At the r2SCAN+rVV10 level, Mg₃(AsO₄)₂·8H₂O (space group C2/m) shows a nearest neighbours (H–O) of 0.98 Å, a nearest neighbours (As–O) of 1.68 Å and a nearest neighbours (Mg–O) of 2.02 Å. At the r2SCAN+U level, NiRh₂O₆ (space group P3̄1m) shows a nearest neighbours (Rh–O) of 1.95 Å and a nearest neighbours (Ni–O) of 2.05 Å. At the r2SCAN level, La₈Ru₂C (space group C2/m) shows a nearest neighbours (La–C) of 2.64 Å and a nearest neighbours (La–Ru) of 2.70 Å. At the r2SCAN+rVV10 level, YTe₅ (space group Cmcm) shows a nearest neighbours (Te–Te) of 2.73 Å and a nearest neighbours (Y–Te) of 3.10 Å. According to r2SCAN, Ag₂WO₄ (space group Pnnm) has a nearest neighbours (W–O) of 1.78 Å and a nearest neighbours (Ag–O) of 2.14 Å. According to r2SCAN+U+rVV10, Na₂Co₂(C₂O₄)₃·2H₂O (space group P2₁/c) has a nearest neighbours (H–O) of 0.98 Å, a nearest neighbours (C–O) of 1.24 Å, a nearest neighbours (Co–O) of 2.05 Å and a nearest neighbours (Na–O) of 2.29 Å. At the r2SCAN level, Hf₆BAs₂ (space group P6̄2m) shows a nearest neighbours (Hf–B) of 2.49 Å and a nearest neighbours (Hf–As) of 2.80 Å. According to r2SCAN+rVV10, Ba₂Ag₄BiAs₃ (space group P4̄m2) has a nearest neighbours (Ag–As) of 2.57 Å, a nearest neighbours (Ag–Bi) of 2.85 Å and a nearest neighbours (Ba–As) of 3.47 Å. At the r2SCAN level, EuPaO₄ (space group R3̄m) shows a nearest neighbours (Pa–O) of 2.17 Å and a nearest neighbours (Eu–O) of 2.42 Å. At the r2SCAN level, Ag5Ga4 (space group I4/mmm) shows a nearest neighbours (Ag–Ag) of 2.82 Å and a nearest neighbours (Ag–Ga) of 2.82 Å. At the r2SCAN level, Au₂InGa (space group P2₁/m) shows a nearest neighbours (Au–Ga) of 2.59 Å and a nearest neighbours (Au–In) of 2.86 Å. According to r2SCAN+U+rVV10, Tl₂VCl₅ (space group P4/mmm) has a nearest neighbours (V–Cl) of 2.36 Å and a nearest neighbours (Tl–Cl) of 3.41 Å. According to r2SCAN, Sr₅Ti₂N₆ (space group P1̄) has a nearest neighbours (Ti–N) of 1.86 Å and a nearest neighbours (Sr–N) of 2.44 Å. At the r2SCAN+U+rVV10 level, CsWBr6 (space group R3m) shows a nearest neighbours (W–Br) of 2.50 Å and a nearest neighbours (Cs–Br) of 3.72 Å. According to r2SCAN+U, Cu₂Co(AsO₄)₂ (space group P1̄) has a nearest neighbours (As–O) of 1.66 Å, a nearest neighbours (Cu–O) of 1.93 Å and a nearest neighbours (Co–O) of 1.98 Å. At the r2SCAN level, CaAu4Ga2Al (space group R-3m) shows a nearest neighbours (Au–Ga) of 2.55 Å, a nearest neighbours (Au–Al) of 2.63 Å and a nearest neighbours (Ca–Au) of 3.19 Å. At the r2SCAN level, Ca₅Ni₉P₇ (space group P6̄) shows a nearest neighbours (Ni–P) of 2.16 Å, a nearest neighbours (Ca–P) of 2.78 Å and a nearest neighbours (Ca–Ni) of 2.85 Å. According to r2SCAN, Ca7Ge6 (space group Pnma) has a nearest neighbours (Ge–Ge) of 2.51 Å and a nearest neighbours (Ca–Ge) of 2.94 Å. At the r2SCAN+U level, MoP₂O₇ (space group C2) shows a nearest neighbours (P–O) of 1.51 Å and a nearest neighbours (Mo–O) of 1.99 Å. According to r2SCAN, YCoIn₄Ga (space group P4/mmm) has a nearest neighbours (Co–In) of 2.66 Å and a nearest neighbours (Y–Ga) of 3.16 Å. At the r2SCAN+rVV10 level, La4GeBi2Se (space group P2/m) shows a nearest neighbours (La–Ge) of 3.09 Å, a nearest neighbours (La–Se) of 3.15 Å and a nearest neighbours (La–Bi) of 3.25 Å. According to r2SCAN, W5RuPt4 (space group P4/mmm) has a nearest neighbours (W–Ru) of 2.71 Å, a nearest neighbours (Pt–Pt) of 2.73 Å and a nearest neighbours (W–W) of 2.73 Å. At the r2SCAN level, La₄Au₃Al (space group Pmm2) shows a nearest neighbours (Au–Al) of 2.94 Å, a nearest neighbours (Au–Au) of 3.08 Å, a nearest neighbours (La–Au) of 3.17 Å and a nearest neighbours (La–Al) of 3.22 Å. At the r2SCAN+U level, BaCaWF₇ (space group P2₁/c) shows a nearest neighbours (W–F) of 2.06 Å, a nearest neighbours (Ca–F) of 2.21 Å and a nearest neighbours (Ba–F) of 2.59 Å. According to r2SCAN+rVV10, PHS₂ (space group Pna2₁) has a nearest neighbours (H–S) of 1.35 Å and a nearest neighbours (P–S) of 2.13 Å. At the r2SCAN level, SrYPt₂As₂ (space group P6₃/mmc) shows a nearest neighbours (Pt–As) of 2.47 Å, a nearest neighbours (Y–Pt) of 3.09 Å and a nearest neighbours (Sr–As) of 3.29 Å. At the r2SCAN level, Y4Pd2Ag (space group R-3m) shows a nearest neighbours (Y–Pd) of 2.95 Å and a nearest neighbours (Y–Ag) of 3.07 Å. According to r2SCAN, Y2ScAuO (space group P4/mmm) has a nearest neighbours (Sc–O) of 2.17 Å, a nearest neighbours (Y–O) of 2.36 Å and a nearest neighbours (Y–Au) of 3.21 Å. According to r2SCAN, LaPdZnGa₂ (space group I4̄m2) has a nearest neighbours (Ga–Ga) of 2.51 Å, a nearest neighbours (Pd–Ga) of 2.55 Å, a nearest neighbours (Zn–Ga) of 2.55 Å and a nearest neighbours (La–Ga) of 3.35 Å. According to r2SCAN+rVV10, PrDyYb₂S₆ (space group P2₁/m) has a nearest neighbours (Yb–S) of 2.63 Å, a nearest neighbours (Dy–S) of 2.68 Å and a nearest neighbours (Pr–S) of 2.92 Å. According to r2SCAN, FeAl₂ (space group Pnma) has a nearest neighbours (Fe–Al) of 2.47 Å. According to r2SCAN, ZrIrIn (space group P-62m) has a nearest neighbours (Ir–In) of 2.71 Å and a nearest neighbours (Zr–Ir) of 2.90 Å.